Simulation summary

When the band of the symmetric Si-C stretch of CH3 bonded to Si (mixed with the Si-N stretch of N bonded to two C and Si; one mode per cell) at the reacting site after the step N-H* + SiMe2(NMe2)2 → N-SiMe2(NMe2)* + HNMe2 on β-Si3N4(0001) with 6.0 NH2/nm² and 6.0 NH/nm² (1.5 nm² cell) is calculated with r2SCAN+rVV10 (remark: the product may have lower forms), the mean length of the stretching bonds is 1.870 Å, the Cartesian force constant between the bond's two atoms (along the bond) is 14.4 eV/Å² and the share of the named motion in the band is 24 %.

When the band of the Si-O stretch of O bonded to Hf and Si (the lower in wavenumber of 2 such; one mode per cell) at the reacting site after the step O-H* + O-Hf(NEtMe)3* → (O)2Hf(NEtMe)2* + HNEtMe (earlier: Hf(NEtMe)4 binds at O-H and loses NEtMe as HNEtMe) on amorphous SiO2 with 4.1 OH per nm² (1.5 nm² cell) is calculated with r2SCAN+rVV10 (remark: one small patch, and a learned potential made the glass; the product may have lower forms), the mean length of the stretching bonds is 1.610 Å, the Cartesian force constant between the bond's two atoms (along the bond) is 26.2 eV/Å² and the share of the named motion in the band is 67 %.

When the band of the antisymmetric Si-H stretch of SiH3 bonded to Sn (one mode per cell) at the reacting site after the step SiH4(g) → SiH3* + H* (at the two atoms of one dimer (bare Si and bare Sn)) on pristine Si(001)(2×1) (2.4 nm² cell) is calculated with DFT (PBEsol) (remark: the product may have lower forms), the mean length of the stretching bonds is 1.497 Å.

When the band of the O-H stretch of hydrogen-bonded OH bonded to three Al (5 modes per cell) on hydroxyl-covered α-Al2O3(1-102) with terminal OH at 4.1/nm² and bridge-bonded OH at 4.1/nm² (1.2 nm² cell) is calculated with rev-vdW-DF2, the mean length of the stretching bonds is 1.030 Å.